Calculations on Li12CH16 (space group I-43m) (face: (1 0 0)) with DFT-r2SCAN yield a mean surface energy of the equilibrium morphology of 0.16 J m⁻², a fractional area of the dominant set of symmetry-equivalent faces on the Wulff polyhedron of 100 %, an equilibrium morphology flatness of 1, an elongation of the Wulff shape of 1 and an energy of formation of a 5 nm nanocrystal of -0.323 eV per atom.

Calculations on Zn5BeGa2Al10O24 (space group C2) (carriers: electrons) with DFT-HSE06 yield a minimum vertical separation between the two lowest conduction bands near the CBM (HSE06, up to 5 eV) of 1.49 eV.

Calculations on Ta2Co3IrGa2 (space group P-4m2) with DFT-r2SCAN yield a shear modulus of 92 GPa and a Young's modulus of elasticity of 242 GPa.

With DFT-r2SCAN, we obtain for actinium sulfide (Ac2S3) (space group Pnma) a heat of formation of -2.54 eV per atom.

Calculations on KTb2I7 (space group C2/m) with DFT-HSE06 (remark: 4f levels left out) yield a calculated lowest direct bandgap of 2.92 eV.

With DFT-HSE06, we obtain for Be4ThN4 (space group P4/nbm) a calculated Eg of 3.96 eV.

With r2SCAN+U, we obtain for the (121) PtTi4O10 surface (space group I4_1/a) (on: cation) an energy change upon H2O adsorption on a metal or metalloid ion of -1.46 eV, an energy change upon NH3 adsorption on a metal or metalloid ion of -2.30 eV and a ΔΔE_ads(H2O − NH3) at a metal/metalloid ion site of 0.85 eV.

With DFT-r2SCAN, we obtain for Li2CaLuMgAlN4 (space group P21/c) a compression modulus of 134 GPa.

Calculations on a (201)-oriented surface of cobalt mononitride (CoN) (space group P4_2/mnm) with DFT-r2SCAN yield a surface energy per unit area of 1.36 J m⁻².

Calculations on Li2HgCl4 (space group Cmmm) with DFT-r2SCAN yield an electronic contribution to the dielectric constant from r2SCAN of 3.38.

Calculations on SnGe3O8 (space group P-421m) with an optimally tuned hybrid (PBE-based, with a spin-orbit correction) yield a min. direct gap minus Eg (optimally tuned hybrid DFT) of 0.00 eV.

Calculations on MgFeIr (space group P4/nmm) with DFT-r2SCAN yield a ρ of 9.99 g/cm³, a formation energy ΔEcp relative to the most competing phases of 39 meV per atom, an atomisation energy per atom of 4.75 eV per atom and a Fermi-level density of states of 0.36 per eV per atom.

Calculations on the (0001) Co5Al4Ge2 surface (space group P-3m1) (slab: large) with the study of adsorption in BEEF-vdW (on RPBE's structures) yield a σ(E_ads) of COOH from the BEEF-vdW ensemble of 0.25 eV, a σ(E_ads) of HCOO from the BEEF-vdW ensemble of 0.25 eV and a BEEF-vdW ensemble uncertainty in the adsorption energy difference between COOH and HCOO of 0.22 eV.

With DFT (LDA), we obtain for Mo2Os3Si (space group P6_3/mmc) a volume of 14.3 Å³/atom.

With r2SCAN+rVV10, we obtain for Cd6Te5S (space group P3m1) a volume of 32.9 Å³/atom.

With r2SCAN+rVV10, we obtain for the (010) surface of Ba4Zn5As4O3 (space group C2221) (remark: may be polar) a surface energy per unit area of 0.87 J m⁻².